Task: estimate the PBE result for a two-dimensional (2D) nanosheet of ordered Al0.75Ga0.25N (remark: doubtful: the cell and its end members may not have kept one structure).
Answer: ΔE_mix vs. isostructural 2D AlN and 2D GaN 2.989 meV/atom